According to PET-MAD-S 1.6 (machine-learned potential), orthorhombic ScTi3C4 (Cmmm) (+3% biaxial strain in the (010) plane) has a V/N of 11.3 Å3/atom. At the PBE level, Hf2CN (P4/mmm) shows a V/N of 12.1 Å3/atom.